Computed values

[DD-r²SCANH] Cs4ClBr3 (space group Pm-3m, no. 221): calculated lowest direct bandgap = 7.606 eV